First-principles data

Crystal & Space group & Method & Remark & Result \\
\hline
orthorhombic AlNbO4 & Cmmm, orthorhombic & mBEEF & - & hole effective mass (harmonic mean over directions) 1.724 m_0 \\
monoclinic Na2Be2AsP & C2/m, monoclinic & LDA & - & hole effective mass (harmonic mean over directions) 0.371 m_0; ΔH_mix relative to NaBeP (P63/mmc) and NaBeAs (P63/mmc) 2.531 meV atom⁻¹ \\
monoclinic Hf2SnS4Se2 & Cm, monoclinic & r²SCAN+rVV10 & - & hole effective mass (harmonic mean over directions) 0.484 m_0 \\
tetragonal Y2ZnGeN4 & I-4, tetragonal & AM05 & doubtful & hole effective mass (harmonic mean over directions) 2.138 m_0 \\
tetragonal Al5As2Sb3 & I-4m2, tetragonal & PBEsol+D3 & - & hole effective mass (harmonic mean over directions) 0.189 m_0 \\
monoclinic InSbS4 & P2/m, monoclinic & r²SCAN+D3(BJ) & - & hole effective mass (harmonic mean over directions) 0.772 m_0 \\
rhombohedral BeCd2ZnTe4 & R3m, rhombohedral & SOGGA & - & hole effective mass (harmonic mean over directions) 0.224 m_0 \\
BeHgS2 & R3m & r2SCAN & - & hole effective mass (harmonic mean over directions) 0.408 m_0; Voigt–Reuss–Hill shear modulus 29.14 GPa; E_Hill 76.81 GPa; polycrystalline Poisson's ratio ν (Hill average) 0.318; speed of sound (longitudinal, polycrystalline) 4.351 km/s \\
SrP2O6 & C2/m & PBEsol & - & hole effective mass (harmonic mean over directions) 2.606 m_0 \\
Hf2NbIrO8 & Cmm2 & LDA & - & hole effective mass (harmonic mean over directions) 1.538 m_0 \\
orthorhombic Zn3STe2 & Cmc21, orthorhombic & r2SCAN & - & hole effective mass (harmonic mean over directions) 0.392 m_0 \\
monoclinic KNa2TlBr3Cl & Pm, monoclinic & HSE03 & - & hole effective mass (harmonic mean over directions) 1.555 m_0; Voigt–Reuss–Hill shear modulus 9.01 GPa; E_Hill 23.15 GPa; ω_max(Γ) of the simulation cell 164.8 1/cm; ΔH_mix relative to KNa2TlCl4 (P2/m) and KNa2TlBr4 (P2/m) 4.020 meV atom⁻¹; polycrystalline Poisson's ratio ν (Hill average) 0.285 \\